Simulation summary

Q: What does rev-vdW-DF2 give for CH₂OH adsorbed on the Al-terminated Ni₂Al₃(101̄1) surface?
A: The minimum adsorbate–surface C–Al distance is 2.06 angstrom, the minimum adsorbate–surface O–Al distance is 1.96 angstrom, the carbon–hydrogen bond length in the adsorbate is 1.10 angstrom, the carbon–oxygen bond length in the adsorbate is 1.51 angstrom and the oxygen–hydrogen bond length in the adsorbate is 0.98 angstrom.